DFT results

| Compound | Symmetry | Case | Theory | Volume [Å3/atom] |
|---|---|---|---|---|
| ordered Sn₀.₆Si₀.₄ | Imm2, no. 44 | ε_[010] = +0.5%, uniaxial | DFT-PBEsol | 28 |